First-principles data

According to ωB97X-D3(BJ), gaseous Cr(CO)5(OH2)⁺ (doublet, cation of: aquapentacarbonylchromium) has a highest Hirshfeld spin population on one carbonyl ligand of 0.05 and a Hirshfeld spin population on the aqua ligand of 0.03.